Computed values

BiSb5Se4S2Te3 (space group P1, #1) | HSE06+D3 | mass per unit volume 6.042 g/cm3 | nearest-neighbor distance averaged over all atoms 2.718 Å | unit-cell parameter a 7.084 Å | lattice parameter b 7.077 Å | length of lattice vector c 10.25 Å | average distance d_avg from Bi to the 6 nearest atoms 3.029 Å
Ba2CdSe2F2 (space group P-4m2, #115), neutral Se vacancy (VSe), periodic cell with 28 atoms | r2SCAN | largest displacement of a host atom 0.513 Å
Rb2MgZn2Se4 (space group C2/m), (010) surface, 8.0 Å film | HISS | CBM depth below vacuum 2.67 eV
Pb8S7Se (space group Cmmm, #65), P at the S position (PS) (site 2 of 3), 1 in every 14 substituted | LDA | substitution energy E_sub 1.71 eV
Pt3Sn4 (space group R-3m, #166) | BEEF-vdW | enthalpy of formation -0.46 eV atom⁻¹
Co2NiCu (space group P3m1, #156), (11-20) face, 7.4 Å thick | HSE06 (remark: doubtful) | electron work function 4.27 eV
MgPd14In (space group P4/mmm) | HSE06 | density of electronic states g(E) within roughly 0.4 eV on either side of the Fermi level 0.777 states/eV per atom
SiC2N4 (space group Pn-3m, #224) | DD-RSH-CAM | calculated largest Eg near the Fermi energy 7.615 eV | calculated energy separation between the highest filled and lowest empty states 7.615 eV
SrAu6Ge (space group R-3m), (11-20) surface, 17.1 Å film | LDA | density of electronic states g(E) within roughly 0.2 eV on either side of the Fermi level 0.288 states/eV per atom
Ti3Mo2Zn (space group P4/mmm, #123), (101) face, 6.0 Å thick | r2SCAN+SOC (remark: doubtful: the average over energy may be far from the value at the Fermi level itself, and can even change the other way) | density of electronic states g(E) within roughly 0.2 eV on either side of the Fermi level 1.081 states/eV per atom
BaPtZn3 (space group I4mm), neutral Zn vacancy (5-fold site), 25-atom cell | r2SCAN | mean radial displacement of the defect's first coordination shell (positive outward) 0.404 Å | largest displacement of a host atom 0.819 Å
HfNi2Si2 (space group I4/mmm, #139), W at the Hf position (WHf), 1 in every 9 substituted | PBEsol | density of electronic states g(E) within roughly 0.4 eV on either side of the Fermi level 0.533 states/eV per atom
K3F2Br (space group Immm, #71), (100) face, 10.7 Å thick | HSEsol | CBM depth below vacuum 1.03 eV
VCr (space group Cmmm), (010) surface, 4.1 Å film | mBEEF | density of electronic states g(E) within roughly 0.2 eV on either side of the Fermi level 1.539 states/eV per atom
Cu5In (space group P-62m, #189), Sn at the In position (SnIn), 1 in every 6 substituted | r2SCAN+SOC (remark: doubtful: it includes the strain energy of another functional's geometry) | substitution energy E_sub 0.22 eV
Cs2MnCl4Br2 (space group I4/mmm, #139) | HSE06 | maximum spin magnetic moment on a single atom 3.327 μB
Ca3Al3Si2SbO14 (space group P321, #150), Se at the O position (SeO) (next to 1 Al and 1 Si), 1 in every 42 substituted | HSE12 | calculated largest Eg near the Fermi energy 5.014 eV | calculated energy separation between the highest filled and lowest empty states 5.014 eV
Sr2Rh5Sb4 (space group Fmmm, #69), Sn at the Sb position (SnSb), 1 in every 12 substituted | SevenNet-0 (machine-learned potential) | substitution energy E_sub -0.08 eV
MgAg2TiS4 (space group I-4, #82), (100) face, 11.3 Å thick | HSE06 | ionization potential 6.59 eV
In2GaBSb4 (space group Pmm2, #25), neutral Ga-on-In antisite (GaIn), periodic cell with 32 atoms | HSE06 | density of electronic states g(E) within roughly 0.4 eV on either side of the Fermi level 0.026 states/eV per atom
stannite Cu2CdSnSe4 (space group I-42m), As substituting for Cu, 25% As | HSE06 | calculated largest Eg near the Fermi energy 0.649 eV | calculated energy separation between the highest filled and lowest empty states 0.649 eV; vs measured: undoped Cu2CdSnSe4 (tetragonal, I-42m): band gap 0.96 eV
SrZn (space group Pnma), (001) surface, 6.2 Å film | r2SCAN+D3(BJ)-ATM | surface energy σ 0.63 J/m²
FrRuF6 (space group R-3m), (11-20) surface, 4.1 Å film | r2SCAN+D3(BJ) | magnetic moment 0.38 μB/atom
Mg2ZnSi, (010) film, about 8 Å thick (on the ordered crystal's own axes) | AM05 | density of electronic states g(E) within roughly 0.2 eV on either side of the Fermi level 0.442 states/eV per atom
La5RuTe4 (space group I4/m, #87) | PET-OMAD-S (machine-learned potential) (remark: without LO-TO splitting) | maximum zone-center phonon frequency (no LO-TO splitting) 144 cm^-1
Sr3SeTeS (space group C2/m, #12) | PET-OMAD-S (machine-learned potential) | enthalpy of formation -1.97 eV atom⁻¹
BaEu2NiO5 (space group Immm, #71) | r2SCAN | density of electronic states g(E) within roughly 0.4 eV on either side of the Fermi level 0.808 states/eV per atom | spin polarization around the Fermi energy 99.33 % | maximum spin magnetic moment on a single atom 6.049 μB
BaPb2F5I (space group P4/nmm, #129), Al at the Pb position (AlPb) (4-fold site), 1 in every 8 substituted | PBEsol | calculated largest Eg near the Fermi energy 2.555 eV | calculated energy separation between the highest filled and lowest empty states 0.000 eV
LiBa3Ta2O9 (space group P-3m1, #164), neutral Ba vacancy (VBa) (site 1 of 2), 30-atom supercell, elemental reference states | SevenNet-0 (machine-learned potential) | defect formation enthalpy ΔHf 9.10 eV
MnRhCl6 (space group C2, #5) | LDA (remark: doubtful: it includes the strain energy of another functional's geometry) | enthalpy of formation -0.94 eV atom⁻¹
wolframite indium orthoniobate, Te at the In position (TeIn), 1 in every 4 substituted | r2SCAN+rVV10 | net spin magnetic moment per cell 1 μB | maximum spin magnetic moment on a single atom 0.182 μB
MgCdSe2 (space group Cm, #8), Br at the Se position (BrSe) (site 5 of 6), 1 in every 18 substituted | r2SCAN | unit-cell parameter a 15.87 Å | lattice parameter b 4.307 Å | length of lattice vector c 10.22 Å | mean distance between the dopant and its 4 nearest neighbours 2.859 Å | ΔV/V (per-atom volumes) 1.871 %